Calculated properties

At the HSE06 level, laurite (RuS2) shows a calculated largest energy gap near the Fermi level of 1.800 eV and a calculated E_LUMO − E_HOMO of 1.800 eV. As measured, it has a band gap of 1.25 eV (pyrite, n-type).
At the HSE06 level, trigonal Mo2SSeTe2 (space group P3m1, trigonal) shows a calculated largest energy gap near the Fermi level of 0.841 eV and a calculated E_LUMO − E_HOMO of 0.841 eV.